Calculated properties

DFT (PBEsol) predicts that the Ruddlesden–Popper (RP) compound Ca4Ti3O10 ((001) film at +2% biaxial strain, space group Pc, the ideal Ruddlesden-Popper cell's axes a ≤ b) (remark: the same calculation in r2SCAN+rVV10 missed its lab check; the Ruddlesden-Popper cell can't hold tilts that may lower it; the cell is polar, so this may be a frozen ferroelectric's response; r2SCAN+rVV10 missed a lab check of how strain shifts anatase's soft mode) has an a-axis soft-mode frequency of 63 cm⁻¹, a soft-mode frequency along the b axis of 63 cm⁻¹, a frequency of the soft mode polarized along c of 200 cm⁻¹, a soft-mode fraction of the ionic dielectric constant along a of 0.16, a fractional soft-mode contribution to ε_ion along b of 0.16 and a ratio of the soft-mode dielectric strength to the ionic permittivity along c of 0.16.
rev-vdW-DF2 with HSE06 band edges predicts that a silicon substitutional on bismuth (Si_Bi) in rhombohedral Bi2Te3 (R-3m) (atoms exchanged with reservoirs of the pure elements) (remark: not checked against measurements) has a formation energy with the Fermi level at midgap of 1.08 eV and a preferred defect charge q with the electron chemical potential at mid-gap of -1 e.
transition-state theory on RPBE with PBEsol's prefactor predicts that a single Pt adatom on Pt(111) under 3% of biaxial tension (remark: not checked against measurements) has a hop frequency per pathway in the easiest direction at 25 °C of 270000 s⁻¹, a hop frequency per pathway in the easiest direction at 100 °C of 6.8e+06 s⁻¹, a hop frequency per pathway in the easiest direction at 250 °C of 2.7e+08 s⁻¹ and a hop frequency per pathway in the easiest direction at 400 °C of 2.1e+09 s⁻¹.
r2SCAN+rVV10 predicts that Pca21-phase HfO2 doped with 12.5% La and 6.25% Si (cation-site basis) and containing 3.12% compensating O vacancies (O-site basis) (unstressed, one Hf26La4Si2O62 special quasi-random structure, single-domain, long axis labelled 1, positive 3 along the polarization relative to the fluorite parent phase) has an e33^clamped-ion of 0.47 C/m², an internal-strain term of e33 of -1.12 C/m² and a clamped-ion elastic modulus C33 of 416 GPa.
r2SCAN ΔSCF on r2SCAN+rVV10 geometries predicts that a surface Zn atom (bonded to 3 O, and to F of the adsorbate; 1.4 Å below the adsorbate-free surface's top heavy atom) beside reacted ClF3 (split into ClF2 (on O and Zn) and F (on Zn)) on hydroxylated w-ZnO(0001) with a bridging OH coverage of 5.6 nm⁻² (at a coverage of 0.92/nm²) (remark: its lab check passed, but had no case like this; the slab has an unscreened polarization field; the slab's own field lowers the top's lines by roughly 0.2 eV against the substrate's; other products may be lower) has a XPS chemical shift of Zn 2p3/2 from the substrate component of 0.38 eV and a Zn 2p3/2 initial-state shift vs. the substrate line of 0.11 eV.
RPBE gives RhSi (P213) (B20 structure, tensile strain along [111] with all other stress components zero) a tensile stress (true) at 27.5% extension of 17.3 GPa.
r2SCAN on HSE06 geometries predicts that a complex of a niobium substitutional on zirconium and a silicon substitutional on zirconium (Nb_Zr–Si_Zr) in baddeleyite (ZrO2) (charge 0, spin 1/2, about C1 symmetry, nucleus: O with 3 Zr at 2.13 to 2.21 Å and 1 Nb at 2.24 Å, 2.24 Å from the atom with the most spin) (remark: in a test radical the isotropic part was over 25% off the all-electron value) has an isotropic ¹⁷O HFCC of -0.47 MHz and a uniaxial hyperfine constant b of the oxygen-17 nucleus (A∥ = a + 2b) of -2.12 MHz.
PBEsol ΔSCF on r2SCAN+rVV10 geometries predicts that an N atom (bonded to 2 C and Si, and to Cu of the surface) of intact adsorbed SiMe2(NMe2)2 on clean Cu2O(111) (at a coverage of 0.81/nm²) (remark: its lab check passed, but had no case like this; another termination may be more stable; the surface is metastable, as it has a lower form) has a N 1s BE (vs. E_vac of the adsorbate-free surface, one-point calibration to experiment) of 405.05 eV.
r2SCAN+rVV10 predicts that monoclinic ZrO2 of space group P21/c doped with Y at a 3.12% cation-site fraction and Cl at a 1.56% anion-site fraction (σ = 0, single SQS configuration, Zr31YO63Cl) has a crystal density of 5.822 g/cm3 and an effective polar vibrational mode frequency of 341 cm⁻¹.
r2SCAN+rVV10 gives a neighbouring Nb_W + F_S defect pair in a free-standing 2H-WS2 monolayer (remark: such values missed their lab check) a (0/−1) acceptor level above the valence band of 2.01 eV, a (0/−1) acceptor level below the conduction band of -0.03 eV and a vacuum-referenced (0/-1) charge transition level of -3.95 eV.
r2SCAN on HSE06 geometries predicts that C on O's site next to Ti on Hf's site in HfZrO4 (Pc) (polar orthorhombic phase, Hf and Zr in alternate (001) planes, charge -1, spin 1/2, on the O site with 2 Hf and 1 Zr at a mean 2.11 Å, about C1 symmetry, nucleus: C with 1 Ti at 1.90 Å, 1 Hf at 2.25 Å and 1 Zr at 2.27 Å, part of the defect and with the most spin) (remark: this charge is never the stable one; in a test radical the isotropic part was over 25% off the all-electron value) has a carbon-13 contact hyperfine coupling of 86.0 MHz and a ¹³C anisotropic hyperfine parameter b (A∥ = a + 2b) of 54.0 MHz.
r2SCAN molecular dynamics predicts that the recoil ejection of N from the surface of bare TiN(111), ending in Ti (kick along the outward normal to the N atom, which has 6 N-Ti bonds to the surface and lies 1.14 Å below the highest atom, 0.93 nm² cell at 0 K, one trajectory after a recoil of 9.892 eV) has a height gained by the nitrogen atom after 38.97 fs of 3.57 Å, a height gained by the nitrogen atom after 47.83 fs of 4.01 Å, a height gained by the nitrogen atom after 61.23 fs of 4.53 Å and a height gained by the nitrogen atom after 77.44 fs of 5.06 Å.
RPBE//rev-vdW-DF2 gives the reaction SiH(CH3)3* → Si(CH3)3* + H* on Ir(111) precovered with 1.9 hfac per nm² (1.61 nm² cell, hfac: hexafluoroacetylacetonate) (remark: any barrier to entering the layer is left out) a transition-state energy referenced to the vapor-phase reactant of 1.90 eV.
r2SCAN with a full core hole predicts that an O atom (neighbours Ga at 1.80 Å (which has 4 O), Ga at 1.91 Å (5 O), In at 2.18 Å (5 O); 1.93 Å from the defect) at an O vacancy (charge +2; the missing O was bonded to 1 In, 2 Ga and 1 Zn; nearest metals Ga at 2.1 Å, In at 2.2 Å, Ga at 2.3 Å, Zn at 2.4 Å and Ga at 3.6 Å) in a-InGaZnO4 cooled at a rate of 270 × 10¹² K/s (broadened by 1 eV, energy scale aligned to the experimental peak of ZnO) (remark: not checked against measurements; a learned potential made the glass) has a cross-section at the top of the only O K-edge NEXAFS peak of 1.16 Mb.
PBEsol ΔSCF on r2SCAN+rVV10 geometries predicts that a Cl atom (in Cl3Zr; bonded to Zr; one of 3 alike) of reacted ZrCl4 (split into Cl3HOZr (with OH from the slab, on O) and Cl (on Ge)) on Ge(100)-2×1 surface saturated with H–Ge–Ge–OH dimers, all oriented the same way within a row (at a coverage of 0.78/nm²) (remark: its lab check passed, but had no case like this; other products may be lower) has a Cl 2p3/2 BE (vs. E_vac of the adsorbate-free surface, one-point calibration to experiment) of 203.56 eV.
HSE06 ΔSCF on r2SCAN+rVV10 geometries predicts that a C atom (bonded to H, 2 C and Sc; C-C 1.42 Å, C-Sc 2.46 Å; one of 8 alike) of intact adsorbed Sc(MeCp)3 on (101)-oriented α-cristobalite SiO2 with a single-silanol surface concentration of 4.9 × 10¹⁴ cm⁻² (at a coverage of 0.61/nm²) (remark: not checked against measurements; partly dissociated, with a bond stretched by over 18%) has a core-level C 1s binding-energy shift (relative to C bonded to H, 2 C and Sc in gaseous Sc(MeCp)3, a mean over 8 such atoms) of -0.16 eV.
HSE06 hybrid DFT predicts that a Si dangling bond (backed by three C) with P in place of the Si near the interface of Al2O3 on 4H-SiC(0001) (0.9 Å into the 4H-SiC from interface 1, the Si face, (0001), of 4H-SiC against Al2O3) (remark: one site in one model; this method missed its lab check) has an E(+1/0) − E_V in terms of the 4H-SiC valence band edge of 0.65 eV.
HSE06//r2SCAN+rVV10 predicts that the reaction HCl(g) → HCl(surface, split or whole) on GaN(0001) with 7.6 × 10¹⁴ HCl/cm² adsorbed on an initial termination of 75% Ga–OH and 25% Ga–H2O (1.05 nm² surface cell) (remark: not checked against measurements; a rebuilt layer, which a real surface needn't reach; the polar slab has an unscreened field; the starting surface has a lower form) has an average reaction energy from zero to this coverage of -1.11 eV and an average ΔE of reaction over the coverage range from 5.7 per nm² to the present coverage of -0.78 eV.
r2SCAN meta-GGA predicts that an O atom (bonded to 1 In, 1 Ga and 1 Zn; 3.61 Å from the defect) at an O vacancy holding two H (charge 0; as two H on metals; the missing O was bonded to 2 In and 1 Ga; nearest metals In at 1.8 Å, Ga at 2.0 Å, In at 2.9 Å, Zn at 3.1 Å and In at 3.3 Å) in amorphous phase of In-Ga-Zn-O with 3:1:1 cation stoichiometry (remark: not checked against measurements; a learned potential made the glass; includes a lasting rearrangement of the glass; with the core hole its sign may differ) has an O 1s binding energy shift without final-state effects, relative to the O average in the defect-free film of 0.00 eV and a defect-induced initial-state shift in the O 1s binding energy of the same atom of -0.02 eV.
a mean-field microkinetic model on optB88-vdW//rev-vdW-DF2 (worse than guessing on published processes) gives Cu-on-Cu(111) thermal ALD, [Cu(Me-amd)]2 pulse then CH3CH2OH pulse (doses: 10 Pa for 2 s then 100 Pa for 10 s, with 5 s purges, Me-amd: N,N'-dimethylacetamidinate) (remark: this model missed its lab check; the precursor already loosens a ligand as it lands; the model has no sink for the precursor's carbon, so any that stays limits growth; self-limited growth) a net growth per cycle (GPC) of Cu at 100 °C of 3.2 atoms/nm².
TASK predicts that an N vacancy near the interface of Si2N2O on Si(001) (3.3 Å into the amorphous Si2N2O from interface 1, at a site bonded to 3 Si) (remark: one site in one model; the same calculation in HSE06 missed its lab check) has a U_eff (q = 0) of 0.94 eV.
r2SCAN+rVV10 on rev-vdW-DF2 geometries predicts that an ordered monolayer of the amine C4H11N (R-NH2 → RNH2*, R = butyl) on clean β-Ga2O3(010) slab (molecules packed at 1.46 per nm², 1 to a cell) (remark: not checked against measurements; the uncoated surface has a lower, rebuilt form) has an energy change per molecule on reaction of the gas with the uncoated surface (negative if energy is released) of -2.41 eV.
r2SCAN meta-GGA gives CdS (P63mc) (wurtzite, (0001)[2-1-10] shear, all other stress components relaxed) a τ_true at shear strain γ = 21% of 2.50 GPa, a τ_true at shear strain γ = 24.5% of 2.67 GPa, a τ_true at shear strain γ = 28% of 2.71 GPa, a τ_true at shear strain γ = 29.8% of 2.67 GPa and a τ_true at shear strain γ = 31.5% of 2.57 GPa.
G0W0@ωB97X-D3(BJ)//ωB97X-D3(BJ) gives gaseous CF3CH2CF3 (name: 1,1,1,3,3,3-hexafluoropropane) an IE of occupied level 1, numbered from the top with degenerate levels merged of 14.3 eV, an IE of occupied level 2, numbered from the top with degenerate levels merged of 14.9 eV, an IE of occupied level 3, numbered from the top with degenerate levels merged of 15.6 eV, an IE of occupied level 4, numbered from the top with degenerate levels merged of 15.6 eV, an IE of occupied level 5, numbered from the top with degenerate levels merged of 16.0 eV and an IE of occupied level 6, numbered from the top with degenerate levels merged of 16.4 eV.
harmonic transition-state theory on r2SCAN+rVV10//rev-vdW-DF2 predicts that the reaction CH3* → CH2* + H* on Si-terminated C54-TiSi2(111) precovered with 10.3 CH3 per nm² (1.36 nm² cell) (remark: the same calculation in rev-vdW-DF2 missed its lab check on clean surfaces' barriers; the surface itself rearranges; the layer rearranges into a lower form than its reference; the layer has a lower arrangement that the search missed; counts from the reactant's rearranged layer; may include a further rebuilding of the surface) has a decadic logarithm of the forward rate coefficient in s⁻¹ at 200 °C of 3.8, a decadic logarithm of the forward rate coefficient in s⁻¹ at 300 °C of 5.4 and a decadic logarithm of the forward rate coefficient in s⁻¹ at 400 °C of 6.6.
rev-vdW-DF2 gives Sb_6 supported on hydroxylated α-Al2O3 (0001) with 15.3 bridging OH/nm² (before reaction with the surface) (remark: the same calculation in r2SCAN+rVV10 missed its lab check; the flat form isn't level) a heaped or upright form energy, taken relative to the flat-lying form of -1.53 eV.
HSE06 (relaxed in HSE06) predicts that interstitial O in non-crystalline In-Ga oxide of metal ratio In:Ga = 3:1 (at a site where it relaxes in charge state 0 to a peroxide ion, with O–In bonds of 2.09 and 2.23 Å on one O and 2.20 and 2.22 Å on the other) (remark: a learned potential made the glass; not checked against measurements, and a related check on crystals missed; the RPA puts such levels lower in energy; one site in one model) has a (0/−2) transition level below the conduction band of 0.60 eV.
PBEsol ΔSCF on r2SCAN+rVV10 geometries predicts that a C atom (bonded to H, O and 2 C) of intact adsorbed iPrOH on La2O3(0001) (hexagonal, hydroxylated, 10.0 OH/nm²) (at a coverage of 0.83/nm²) (remark: its lab check passed, but had no case like this; one of several forms of this termination; the surface is metastable, as it has a lower form; a little less sure, as it converged slowly) has a C 1s BE (vs. E_vac of the adsorbate-free surface, one-point calibration to experiment) of 290.80 eV.
rev-vdW-DF2 gives the band of the wag of CH2 bonded to C and two Mo (mixed with the wag of CH2 bonded to C and three Mo; one mode per cell) at the reacting site after the step Et* → CH2=CH2* + H* (earlier: Et is adsorbed alone) on bare Mo(110) (1.1 nm² cell) (remark: such values missed their lab check in r2SCAN+rVV10; the product may have lower forms) a ν̃_harm of 1010 cm⁻¹.
r2SCAN meta-GGA predicts that diffusion of the pair of substitutional S and a vacancy on Si sites along the coincidence interface of tetragonal MoSi2(110) with Ta-terminated WC-type TaN(0001) (matched at 4:9 surface cells, rotated by 0.1°, TaN strained by 2.8% and 2.5%) (remark: this method missed its lab check; an idealized interface) has a segregation energy relative to the same defect in bulk MoSi2 (negative = favourable) of -2.10 eV.
r2SCAN with a full core hole gives an O atom (neighbours Zn at 1.99 Å (which has 4 O), In at 2.16 Å (5 O), In at 2.17 Å (6 O), In at 2.46 Å (3 O); 2.4 Å from the defect) at an O vacancy (charge 0; the missing O was bonded to 3 In and 1 Ga; nearest metals In at 1.4 Å, Ga at 2.1 Å, In at 2.3 Å, In at 2.6 Å and Zn at 3.3 Å) in amorphous phase of In-Ga-Zn-O with 3:2:1 cation stoichiometry (remark: such values missed their lab check; a learned potential made the glass; it may ionize in a larger cell) an oxygen K-edge absorption threshold shift ΔE relative to the same atom in the absence of the defect of -0.06 eV and a shift of the intensity-weighted mean energy of the O K-edge absorption vs. the same atom with the defect absent of -0.17 eV.
ωB97M-V/C-PCM//B3LYP-D4 gives the aqueous-phase oxidation of SiH(SiH3)2-SiH3 (a model cluster for silicon) by HO2⁻ at the Si-Si bond (with 1 more explicit water and 1 M etchant, oxidation over multiple steps) (remark: this method missed its lab check; with so few waters the separated reactants lie too high, so the etchant seems too reactive) a free energy of the pre-reaction complex with respect to the isolated reactants at 25 °C of 18.1 kJ mol⁻¹, an intermediate Gibbs free energy w.r.t. reactants at infinite separation (unbroken bond, 25 °C) of -9.8 kJ mol⁻¹, a Gibbs energy at 25 °C of the 2nd TS (forming bond Si–O, breaking bonds Si–Si and O–O) minus that of the separated reactants of 11.6 kJ mol⁻¹ and a Gibbs free energy of the product complex relative to the separated reactants at 25 °C of -500.5 kJ mol⁻¹.